compound & space group & case & method & remark & result \\
\hline
trigonal WMoSSe3 & P3m1 & neutral antisite Se on the S sublattice (SeS), 24-site supercell, all Δμ = 0 relative to the elemental phases & PBE+D3(BJ) & - & formation energy E_f 0.5 eV \\
MgPb & - & (100) film, about 11 Å thick (on the ordered crystal's own axes), with Li for the outermost Mg & WC & - & N(E) within ~0.2 eV of EF 0.554 states/eV per atom \\
body-centered cubic Mo(110) surface & - & 11.2 Å thick & DFT (PBE) & - & mean nearest-neighbor separation 2.661 Å; slab thickness d between the centres of the outermost atoms 8.734 Å; minimum interatomic distance 2.642 Å \\
rhombohedral intermetallic Li3Ga2 & R-3m & Al-on-Ga substitution (AlGa), 1/14 substitution & DFT (PBEsol) & - & N(E) within ~0.4 eV of EF 0.180 states/eV per atom \\
O3-NaCoO2 & - & - & DFT (PBE) & - & average volume per atom 10 Å³/atom \\
matlockite-type PbFI & - & 2D slab, 2 layers thick & DFT-LDA & - & VBM depth below vacuum 6.6 eV \\
hexagonal ordered W0.375Mo0.625N & P-6m2 & S-on-N substitution (SN) (site 4 of 4), S doping level: 12.5% & BLYP & - & N(E) within ~0.4 eV of EF 0.503 states/eV per atom \\
Ni2GeSi & Pmn21 & (010) surface, 10.5 Å film & DFT (PBEsol) & - & mean nearest-neighbor separation 2.306 Å; slab thickness d between the centres of the outermost atoms 9.697 Å; minimum interatomic distance 2.248 Å \\
ReWMo2P4As4 & P1 & - & MACE-MPA-0 (machine-learned potential) & - & average volume per atom 16 Å³/atom \\
rhombohedral ordered Mg0.5Cd0.5Te(11-20) surface & R3m & 9.2 Å thick & DFT (PBEsol) & - & surface energy per unit area 0.3 J m-2 \\
monoclinic Ag3In2BiO6 (silver indium bismuth oxide) & C2/m & - & DFT (PBE) & doubtful & electron band mass 0.96 m0 \\
rhombohedral MgAl2S2Se2 & R-3m & Au-on-Mg substitution (AuMg), (0001) biaxial strain ε∥ = -2.4% (ordered-cell indexing), 1 of 4 sublattice sites & PBE+D3 & doubtful: the moment doesn't fit the electron count, so bands are partly filled on this k-mesh & calculated width of the largest electronic gap close to EF 0.550 eV; calculated electronic gap between occupied and empty levels 0.000 eV \\
GeSi2N4 & Cc & neutral Ge-on-Si antisite (site 2 of 2), 28-atom cell & DFT (PBEsol) & - & average outward breathing displacement of the defect's nearest neighbours 0.090 Å; greatest distance moved by any host atom 0.095 Å \\
half-Heusler TaFeSb & - & - & DFT (PBEsol) & - & electron band mass 0.34 m0 \\
monoclinic NaPSe2 & C2/m & - & DFT (PBE) & - & calculated width of the largest electronic gap close to EF 0.663 eV; calculated electronic gap between occupied and empty levels 0.663 eV \\
rhombohedral ordered Ge0.125Si0.875 & R3 & P-on-Si substitution (PSi) (site 1 of 3), biaxial ε∥ = -1.5% in (0001) ({111} in cubic indices), 1/28 substitution & DFT (PBEsol) & - & N(E) within ~0.4 eV of EF 0.195 states/eV per atom \\